Simulation summary

Ir3Co2 [R-3m, No. 166], (10-11) surface, 9.2 Å slab; r2SCAN; surface energy 2.72 J/m²
Al8As7Sb [Cm], neutral O interstitial, 48-atom cell, from the pure elements; MACE-MPA-0 (machine-learned potential); defect formation energy -2.01 eV